Computed values

ordered BaSe0.25Te0.75 (Cmmm) (+1.6% equibiaxial strain in (001)) was studied in SevenNet-0 (machine-learned potential), where its energy relative to the unstrained cell equals 1.153 meV/atom and its mean in-plane stress, positive in tension equals 0.270 GPa.
Hf2ZrS6 (Cm) (+1% uniaxial strain along [100]) was studied in PBEsol, where its energy relative to the unstrained cell equals 0.630 meV/atom and its uniaxial stress, positive in tension equals 0.933 GPa.
Sr4Ti3O10 (I4/mmm) (+1.6% biaxial strain in the (110) plane) was studied in rigid-ion Morse (force field), where its energy relative to the unstrained cell equals 6.040 meV/atom and its mean in-plane stress, positive in tension equals 4.587 GPa.
F3HLi4 (Pm-3m) (under +0.75% shear between [110] and [001]) was studied in PBEsol, where its energy relative to the unstrained cell equals 0.082 meV/atom and its shear stress equals 0.433 GPa.